DFT results

The (100) facet of MgHgZnS3 [Imm2] (7.9 Å film) was studied in HSE12s, where its calculated electronic band gap equals 2.6 eV.

The Sn_S defect in tetragonal Cu3AsS4 (1 in 16) was studied in optPBE-vdW (remark: doubtful: it includes the strain energy of another functional's geometry), where its substitution energy equals 0.9 eV.

The (0001) facet of Ni3Au2In2 [R-3m] (13.3 Å film) was studied in r²SCAN+rVV10, where its vacuum work function equals 4.6 eV.

Within HSE06, the La_Ba defect (5-fold site) in Ba4Au3 [P-1] (1 in 20) is found to have a DOS near EF (about ±0.4 eV) of 0.625 states/eV per atom.

Within PBEsol+SOC, the Co_Mn defect in Heusler MnRu2Sb (1 in 8) is found to have a DOS near EF (about ±0.4 eV) of 0.667 states/eV per atom, a net spin magnetisation per cell of 30.29 Bohr magnetons, a largest local magnetic moment (spin contribution) of 3.451 Bohr magnetons and a maximum absolute local orbital moment of 0.148 Bohr magnetons.

Mg3Sc4Hf [P4/mmm] was studied in HSE06, where its DOS near EF (about ±0.2 eV) equals 0.585 states/eV per atom.

Ti2MoGe6 [C222] was studied in r2SCAN, where its DOS near EF (about ±0.2 eV) equals 0.311 states/eV per atom.

The Fe_Si defect in tetragonal SiS2 (6.25% Fe) was studied in HSE06, where its lattice parameter a equals 5.619 Å, its unit-cell edge length c equals 8.628 Å, its mean dopant-site bond length (CN = 4) equals 2.219 Å and its relative change in mean atomic volume equals 0.453 %.

The V_Mn[0] defect (site 2 of 2) in CrMn3S6 [R-3] (30-atom cell, from the pure elements) was studied in MACE-MPA-0 (machine-learned potential), where its formation energy E_f equals 2.0 eV.

A neutral Eu interstitial in PbFCl-type EuOCl [P4/nmm] (24-atom cell) was studied in HSE12, where its net spin magnetisation per cell equals 57 Bohr magnetons and its largest local magnetic moment (spin contribution) equals 6.736 Bohr magnetons.

Within r2SCAN, Tl2TeCl4I2 [I4/m] is found to have a calculated electronic band gap of 2.1 eV.

Within optB88-vdW, W substituting for V (site 3 of 3) in V10Si6C [P-31m] (1 in 20) is found to have a DOS near EF (about ±0.4 eV) of 0.715 states/eV per atom.

Within HSE06, Sn3BiTe4 [R-3m] is found to have a DOS near EF (about ±0.2 eV) of 0.503 states/eV per atom.

B5P2AsSb2 [R3m] was studied in MACE-MPA-0 (machine-learned potential), where its enthalpy of formation equals 0.1 eV atom⁻¹.

The (100) facet of AuCu2SiS4 [I-42m] (13.4 Å film) was studied in MACE-MPA-0 (machine-learned potential), where its γ_surf equals 0.4 J/m².

Within r2SCAN, BaSr4Ca [P4/mmm] is found to have a mean atomic volume of 55 Å³ per atom.

Within r2SCAN, Sr2MgAu4Ge3 [C222] is found to have a lattice parameter a of 6.304 Å, a unit-cell parameter b of 6.311 Å and a unit-cell edge length c of 10.93 Å.

The (100) facet of CaFe2SiP [I4mm] (3.9 Å film) was studied in PBEsol+DMFT, where its maximum dynamically screened moment of a d shell in the paramagnetic state equals 1.517 Bohr magnetons, its maximum short-time (τ = 0) d-shell moment equals 2.105 Bohr magnetons and its QP mass enhancement equals 3.137.

Pb2HfTiO6 [Cm] was studied in r2SCAN, where its calculated widest gap in the density of states around EF equals 3.189 eV and its calculated electronic gap between occupied and empty levels equals 3.189 eV.

Ni2Al [Pnma] was studied in r2SCAN, where its lattice parameter a equals 4.932 Å, its unit-cell parameter b equals 3.732 Å, its unit-cell edge length c equals 7.314 Å, its D_calc equals 7.124 g/cm^3, its ⟨dNN⟩ equals 2.414 Å and its mean Ni–neighbor distance (12 nearest neighbors) equals 2.524 Å.

Within TM, the (100) facet of CaRu2C2 [I4/mmm] (7.5 Å film) is found to have a DOS near EF (about ±0.2 eV) of 0.333 states/eV per atom.

Y4SiAsS2 [P2/m] was studied in TM (remark: doubtful), where its DOS near EF (about ±0.4 eV) equals 0.233 states/eV per atom.

The (010) facet of Cd3Se2Te [Cc] (3.8 Å film) was studied in HSE06, where its electron affinity (EA) equals 3.5 eV.

Within r2SCAN, a neutral O vacancy (site 4 of 4) in GdBiO3 [Cm] (30-atom cell) is found to have a net spin magnetisation per cell of 42 Bohr magnetons and a largest local magnetic moment (spin contribution) of 6.915 Bohr magnetons.

The Pb_As defect in BaRh2GaAs [I4mm] (1 in 5) was studied in optPBE-vdW (remark: doubtful: it includes the strain energy of another functional's geometry), where its substitution energy equals 1.5 eV.

The (100) facet of Bi2Se3 [P2_1/m] (21.7 Å film) was studied in PBEsol, where its electron affinity (EA) equals 4.6 eV.

Within r2SCAN, the V_Cs[0] defect in Cs2GeAs2 [Ibam] (30-atom cell) is found to have an average nearest-neighbor outward relaxation at the defect site of -0.061 Å and a maximum host-atom displacement of 0.348 Å.

Within r2SCAN, a neutral Ga vacancy in PtAuGa2 [P-3m1] (36-atom cell, from the pure elements) is found to have a formation energy E_f of 1.4 eV.

The V_In[0] defect in In2GaP2As [I-4m2] (30-atom cell) was studied in HSE06, where its calculated widest gap in the density of states around EF equals 0.451 eV and its calculated electronic gap between occupied and empty levels equals 0.000 eV.

The (100) facet of WAgCu [I4mm] (10.9 Å film) was studied in r2SCAN, where its γ_surf equals 2.0 J/m².

The (010) facet of Pb3SnSe4 [C2/m] (8.6 Å film) was studied in LDA, where its electron affinity (EA) equals 3.9 eV.

Within r²SCAN+SOC, the (100) facet of CaMgIn [P4/nmm] (17.8 Å film) (remark: doubtful) is found to have a DOS near EF (about ±0.2 eV) of 0.505 states/eV per atom.